First-principles data

Br<sub>3</sub>GaIn<sub>2</sub> [Immm]; r2SCAN+rVV10; ΔE<sub>f</sub>: -0.59 eV atom⁻¹
Ba2Ag4GeSb3 [P-4m2]; r2SCAN+rVV10; Fermi-level DOS projected onto Ba 5d orbitals (per eV per Ba atom): 0.26; Fermi-level DOS projected onto Ag 4d orbitals (per eV per Ag atom): 0.097; Fermi-level DOS projected onto Ge 4s orbitals (per eV per Ge atom): 0.016; Fermi-level DOS projected onto Ge 4p orbitals (per eV per Ge atom): 0.61; Fermi-level DOS projected onto Sb 5s orbitals (per eV per Sb atom): 0.018; Fermi-level DOS projected onto Sb 5p orbitals (per eV per Sb atom): 0.53
C<sub>9</sub>H<sub>9</sub>BrCuN<sub>5</sub> [P-1]; HSE; calculated direct gap E<sub>g</sub>^dir: 3.59 eV; calculated band gap including spin-orbit coupling: 3.56 eV
C<sub>24</sub>H<sub>28</sub>N<sub>4</sub>O<sub>14</sub> [P1]; HSE; calculated band gap E<sub>g</sub>: 2.62 eV
AuPt<sub>2</sub>Zn [P4/mmm]; r²SCAN; cell volume per atom: 15.3 A^3/atom
C<sub>9</sub>H<sub>8</sub>ClN<sub>9</sub>O<sub>6</sub> [P-1]; r2SCAN+rVV10; per-atom electron population of the occupied N(2p) states: 2.8; centroid of the occupied N 2p PDOS (E<sub>VBM</sub> = 0): -5.99 eV; per-atom electron population of the occupied Cl(3p) states: 5.7; centroid of the occupied Cl 3p PDOS (E<sub>VBM</sub> = 0): -0.42 eV
Hf<sub>2</sub>PdSb<sub>3</sub> [P-4m2]; r²SCAN; per-atom electron population of the occupied Hf(5d) states: 3.1; mean energy of the filled hafnium 5d states measured from the Fermi level: -2.39 eV; per-atom electron population of the occupied Pd(4d) states: 9.3; mean energy of the filled palladium 4d states measured from the Fermi level: -3.28 eV; per-atom electron population of the occupied Sb(5s) states: 1.6; mean energy of the filled antimony 5s states measured from the Fermi level: -9.45 eV
AsC<sub>2</sub>Se<sub>3</sub>Y<sub>6</sub> [C2/m]; r²SCAN; spectral position of the reflectivity minimum: 410 nm; reflectance at the dip: 26 %
AgRhTe4 [P2/m]; r2SCAN+rVV10; optical absorption per unit volume of a small spherical particle in water between 400 and 700 nm: 16 μm²/μm³; optical absorption per unit volume of a small spherical particle in water between 700 and 1350 nm: 3.8 μm²/μm³
AuCaTe<sub>3</sub>Y [P2<sub>1</sub>/m]; r2SCAN+rVV10; ΔE<sub>f</sub>: -1.33 eV atom⁻¹
AlCr3VTe8 [R3m]; r2SCAN+rVV10; per-atom electron population of the occupied Al(3p) states: 1.8; per-atom electron population of the occupied Cr(3d) states: 4.9; mean energy of the filled chromium 3d states measured from the Fermi level: -2.33 eV; per-atom electron population of the occupied V(3d) states: 3.8; mean energy of the filled vanadium 3d states measured from the Fermi level: -1.65 eV; per-atom electron population of the occupied Te(5s) states: 1.8
Cs<sub>2</sub>H<sub>6</sub>Ni [Fm-3m]; r²SCAN; electron density-of-states effective mass: 2.7 m_e; effective conduction band density of states (300 K): 1.1e+20 per cm³; energy separation to the next conduction band: 1.31 eV; energy spacing of the two uppermost valence bands: 0.00 eV
C15H15NO4 [P-1]; r2SCAN+rVV10; mean atoms-in-molecules (AIM) basin volume for C: 9.5 Å^3; mean atoms-in-molecules (AIM) basin volume for H: 5.6 Å^3; mean atoms-in-molecules (AIM) basin volume for O: 17.5 Å^3; mean atoms-in-molecules (AIM) basin volume for N: 14.6 Å^3
SrZnGe2 [Cmcm]; r²SCAN; per-atom electron population of the occupied Zn(3d) states: 9.9; mean energy of the filled zinc 3d states measured from the Fermi level: -7.89 eV; per-atom electron population of the occupied Ge(4s) states: 1.6; mean energy of the filled germanium 4s states measured from the Fermi level: -8.66 eV; per-atom electron population of the occupied Ge(4p) states: 3.5; mean energy of the filled germanium 4p states measured from the Fermi level: -2.96 eV
Ir<sub>7</sub>Rh<sub>5</sub> [C2/m]; r²SCAN; mean atoms-in-molecules (AIM) basin volume for Rh: 13.1 Å^3; mean atoms-in-molecules (AIM) basin volume for Ir: 14.6 Å^3
ClNRb [P2<sub>1</sub>/c]; HSE; calculated direct gap E<sub>g</sub>^dir: 5.60 eV; calculated band gap including spin-orbit coupling: 5.56 eV
Fe<sub>4</sub>Hf<sub>3</sub>Ti [P4/mmm]; r²SCAN; average QTAIM charge of Hf: 1.30 e; average QTAIM charge of Ti: 1.28 e; average QTAIM charge of Fe: -1.29 e
Sb<sub>2</sub>SeTe<sub>3</sub>Y<sub>6</sub> [C2/m]; r2SCAN+rVV10; calculated band gap E<sub>g</sub>: 0.00 eV
CaCuLaRh [Amm2]; r²SCAN; absorptive part of the interband relative permittivity at 3 eV: 13; absorptive part of the interband relative permittivity at 5 eV: 5.2
C<sub>12</sub>H<sub>12</sub>N<sub>2</sub>O<sub>2</sub>S<sub>2</sub> [P-1]; r2SCAN+rVV10 shifted to the HSE06 gap; lowest photon energy with direct absorption coefficient α<sub>dir</sub> ≥ 1 μm⁻¹: 4.13 eV; calculated energy difference ΔE (absorption onset minus band gap): 0.00 eV; lowest photon energy with direct absorption coefficient α<sub>dir</sub> ≥ 10 μm⁻¹: 4.13 eV; α at 589 nm (direct transitions only): 0.00 per μm; maximum theoretical PV efficiency for a 0.5-micrometer-thick absorber (direct absorption only): 0.0 %
Cs3LaF7 [Cm]; r²SCAN; mean atoms-in-molecules (AIM) basin volume for Cs: 36.6 Å^3; mean atoms-in-molecules (AIM) basin volume for La: 18.8 Å^3; mean atoms-in-molecules (AIM) basin volume for F: 18.0 Å^3
As<sub>2</sub>CuSn [Pmn2<sub>1</sub>]; r²SCAN; cell volume per atom: 23.7 A^3/atom
HfI<sub>2</sub>S<sub>2</sub> [C2/m]; r2SCAN+rVV10; mean atoms-in-molecules (AIM) basin volume for Hf: 12.9 Å^3; mean atoms-in-molecules (AIM) basin volume for S: 26.5 Å^3; mean atoms-in-molecules (AIM) basin volume for I: 42.6 Å^3
Sr6RhIr [C2/m]; r2SCAN+rVV10; ω<sub>p</sub>: 2.40 eV; v<sub>F</sub>,rms: 3.87 ×10⁵ m/s; bulk resistivity × electron mean free path: 35.3 ×10⁻¹⁶ Ω m²; minimum plasma frequency: 2.21 eV; maximum Drude plasma frequency: 2.70 eV; ρλ product along the best axis: 29.2 ×10⁻¹⁶ Ω m²
AgCs<sub>2</sub>F<sub>12</sub>Tl<sub>3</sub> [R-3m]; r²SCAN; ab-plane hole mass: 47 m_e
GaMoNb<sub>14</sub> [P4/mmm]; r²SCAN; Nb–Mo nearest-neighbor distance: 2.81 Å; NN Nb–Nb separation: 2.82 Å; Nb–Ga nearest-neighbor distance: 2.86 Å
Mg<sub>2</sub>Pt<sub>5</sub>Sn [Pbam]; HSE; calculated band gap including spin-orbit coupling: 0.00 eV
Fe7Sb10O18Br8 [P-1]; r2SCAN+U+rVV10; in-plane effective mass of holes: 33 m_e; m<sub>dh</sub>*: 13 m_e; valence band effective density of states N<sub>v</sub> at room temperature: 1.2e+21 per cm³; valence-band separation E<sub>v1</sub> − E<sub>v2</sub> within the VBM spin channel: 0.00 eV; absolute VBM↑–VBM↓ separation: 0.02 eV
BPt<sub>3</sub>Sm [P4mm]; r²SCAN; interband ε<sub>2</sub> averaged over 800–2500 nm: 29
MgMnO<sub>6</sub>W [P4<sub>2</sub>nm]; r2SCAN+U; electron density-of-states effective mass: 1.3 m_e; effective conduction band density of states (300 K): 3.7e+19 per cm³; energy separation to the next conduction band of the same spin: 0.27 eV; hole effective mass m<sub>p</sub>*: 1.9 m_e; m<sub>dh</sub>*: 1.8 m_e; valence band effective density of states N<sub>v</sub> at room temperature: 6.2e+19 per cm³
C8H8N2S [P-1]; r2SCAN+rVV10 shifted to the HSE06 gap; static refractive index n(0): 1.92; high-frequency dielectric constant: 3.68; optical constant n at 589 nm: 2.03; double refraction at long wavelengths: 0.666; Δn(589 nm): 0.831; constringence: 8.3
BaCl<sub>8</sub>PuTl<sub>2</sub> [P2/m]; r2SCAN+rVV10; electron effective mass m*: 8.60 m_e